With r2SCAN+rVV10 with HSE06 band edges, we obtain for Fm-3m CaTe(100) on P63mc AlN(10-10) a valence offset (film less substrate) of 1.85 eV and a conduction offset (film less substrate) of -1.77 eV. Calculations on monoclinic Sr2B2O5(001) with a trigonal Si3N4(10-10) overlayer with r2SCAN+rVV10 with HSE06 band edges yield a valence offset (film less substrate) of 0.588 eV and a conduction offset (film less substrate) of 0.564 eV. With r2SCAN+rVV10 with HSE06 band edges, we obtain for R-3m NaTlO2(10-14) on P42/mnm TiO2(100) a valence offset (film less substrate) of 0.610 eV and a conduction offset (film less substrate) of -0.938 eV. With r2SCAN+rVV10 with HSE06 band edges, we obtain for Fm-3m CaSe(100) on F-43m BP(110) a valence offset (film less substrate) of 0.662 eV and a conduction offset (film less substrate) of 1.56 eV. With r2SCAN+rVV10 with HSE06 band edges, we obtain for orthorhombic Ag2SO4(001) with a hexagonal MgMoN2(0001) overlayer a valence offset (film less substrate) of 2.08 eV and a conduction offset (film less substrate) of 0.195 eV. Calculations on cubic GaAs(110) with a monoclinic GdTaO4(001) overlayer with r2SCAN+rVV10 with HSE06 band edges (remark: 4f levels left out) yield a valence offset (film less substrate) of -3.79 eV and a conduction offset (film less substrate) of 0.505 eV. Calculations on rhombohedral B(10-11) with a cubic CdSe(111)A overlayer with r2SCAN+rVV10 with HSE06 band edges yield a valence offset (film less substrate) of -1.18 eV and a conduction offset (film less substrate) of -1.84 eV. With r2SCAN+rVV10 with HSE06 band edges, we obtain for cubic Ge(110) with a rhombohedral RbIO3(11-20) overlayer a valence offset (film less substrate) of -3.29 eV and a conduction offset (film less substrate) of -0.370 eV. Calculations on cubic Na2Te(111) with a GaSe(0001) [P-6m2] overlayer with r2SCAN+rVV10 with HSE06 band edges yield a valence offset (film less substrate) of -0.838 eV and a conduction offset (film less substrate) of -1.78 eV. Calculations on orthorhombic Bi2SiO5(110) with a rhombohedral RbTmO2(10-11) overlayer with r2SCAN+rVV10 with HSE06 band edges (remark: 4f levels left out) yield a valence offset (film less substrate) of 0.349 eV and a conduction offset (film less substrate) of 1.73 eV. Calculations on trigonal BaMg2Bi2(10-11) with a cubic La2O3(110) overlayer with r2SCAN+rVV10 with HSE06 band edges yield a valence offset (film less substrate) of -3.81 eV and a conduction offset (film less substrate) of 0.532 eV. With r2SCAN+rVV10 with HSE06 band edges, we obtain for orthorhombic PrScO3(100) with a cubic InSb(110) overlayer (remark: 4f levels left out) a valence offset (film less substrate) of 3.37 eV and a conduction offset (film less substrate) of -2.61 eV. With r2SCAN+rVV10 with HSE06 band edges, we obtain for orthorhombic Sb2Se3(100) with a cubic KI(110) overlayer a valence offset (film less substrate) of -0.731 eV and a conduction offset (film less substrate) of 2.64 eV. Calculations on cubic InP(111)A with a trigonal CaMg2Bi2(0001) overlayer, fit 3 with r2SCAN+rVV10 with HSE06 band edges yield a valence offset (film less substrate) of 0.946 eV and a conduction offset (film less substrate) of 0.134 eV. With r2SCAN+rVV10 with HSE06 band edges, we obtain for cubic KBr(100) with a tetragonal AgGaTe2(101) overlayer a valence offset (film less substrate) of 2.00 eV and a conduction offset (film less substrate) of -2.46 eV. With r2SCAN+rVV10 with HSE06 band edges, we obtain for cubic SiGe(110) with a cubic GaSb(110) overlayer a valence offset (film less substrate) of -0.0372 eV and a conduction offset (film less substrate) of -0.431 eV. Calculations on tetragonal HgCdTe2(100) [zincblende (110)] with a cubic AgSbF6(110) overlayer with r2SCAN+rVV10 with HSE06 band edges yield a valence offset (film less substrate) of -2.47 eV and a conduction offset (film less substrate) of 0.436 eV. With r2SCAN+rVV10 with HSE06 band edges, we obtain for trigonal CaZn2P2(0001) with a trigonal CaMg2N2(0001) overlayer a valence offset (film less substrate) of -0.0459 eV and a conduction offset (film less substrate) of 1.76 eV. Calculations on tetragonal Ba2HfS4(110) with a monoclinic GeS2(001) overlayer with r2SCAN+rVV10 with HSE06 band edges yield a valence offset (film less substrate) of -1.22 eV and a conduction offset (film less substrate) of 0.617 eV. With r2SCAN+rVV10 with HSE06 band edges, we obtain for P-31m PbSb2O6(11-20) on P63/mmc InSe(0001) a valence offset (film less substrate) of -1.51 eV and a conduction offset (film less substrate) of 0.584 eV. With r2SCAN+rVV10 with HSE06 band edges, we obtain for tetragonal PbTiO3(100) with a tetragonal BaSrTi2O6(110) [perovskite (100)] overlayer a valence offset (film less substrate) of -0.907 eV and a conduction offset (film less substrate) of -0.459 eV. Calculations on cubic KMgF3(110) with a trigonal Si3N4(10-10) overlayer with r2SCAN+rVV10 with HSE06 band edges yield a valence offset (film less substrate) of 3.80 eV and a conduction offset (film less substrate) of 0.146 eV. Calculations on cubic BP(110) with an orthorhombic MgB4(101) overlayer with r2SCAN+rVV10 with HSE06 band edges yield a valence offset (film less substrate) of 1.08 eV and a conduction offset (film less substrate) of -0.194 eV. With r2SCAN+rVV10 with HSE06 band edges, we obtain for P21/c Sr2B2O5(001) on Pnma YAlO3(001) a valence offset (film less substrate) of -0.231 eV and a conduction offset (film less substrate) of -1.42 eV. With r2SCAN+rVV10 with HSE06 band edges, we obtain for hexagonal ZnO(0001)A with a cubic CaF2(111) overlayer a valence offset (film less substrate) of -1.58 eV and a conduction offset (film less substrate) of 5.39 eV. With r2SCAN+rVV10 with HSE06 band edges, we obtain for orthorhombic GdGaO3(001) with an orthorhombic Bi2S3(100) overlayer (remark: 4f levels left out) a valence offset (film less substrate) of 1.37 eV and a conduction offset (film less substrate) of -2.82 eV. Calculations on cubic MgO(100) with a trigonal PtS2(0001) overlayer with r2SCAN+rVV10 with HSE06 band edges yield a valence offset (film less substrate) of 0.579 eV and a conduction offset (film less substrate) of -4.91 eV. With r2SCAN+rVV10 with HSE06 band edges, we obtain for tetragonal TeO2(101) with an orthorhombic P(010) overlayer a valence offset (film less substrate) of 2.54 eV and a conduction offset (film less substrate) of -1.20 eV. Calculations on F-43m NbFeSb(100) on Pbcn Rh2S3(100) with r2SCAN+rVV10 with HSE06 band edges yield a valence offset (film less substrate) of -0.176 eV and a conduction offset (film less substrate) of -0.0651 eV. Calculations on P-3m1 CaMg2Sb2(0001) on C2/c Al2Ge2O7(100) with r2SCAN+rVV10 with HSE06 band edges yield a valence offset (film less substrate) of 3.84 eV and a conduction offset (film less substrate) of -0.642 eV. With r2SCAN+rVV10 with HSE06 band edges, we obtain for rhombohedral Ge4As2Te7(0001) with a tetragonal Ba4As2O(001) overlayer, fit 2 a valence offset (film less substrate) of -0.277 eV and a conduction offset (film less substrate) of 0.691 eV. Calculations on hexagonal InGaO3(0001) with a hexagonal ScAl3C3(0001) overlayer with r2SCAN+rVV10 with HSE06 band edges yield a valence offset (film less substrate) of 3.37 eV and a conduction offset (film less substrate) of 0.800 eV.